Computed values

crystal & system & method & remark & smallest eigenvalue of the on-site force-constant matrix of Ga [eV/Å²] & intermediate principal value of the onsite force-constant tensor Φ_ii of the gallium atom [eV/Å²] & largest eigenvalue of the on-site force-constant matrix of Ga [eV/Å²] \\
\hline
3C-CSi & C-site Ga (Ga_{C}), +1 charge state with 2 unpaired e⁻ & DFT (PBEsol) & rough, as its electronic state depends on the k-points; sensitive to a small gap between the defect's levels & 13.8 & 13.8 & 21.9 \\